When AlGaNP (P1, No. 1) (+2.25% uniaxial strain along [100]) is calculated with AM05, the calculated bandgap energy is 0.00 eV.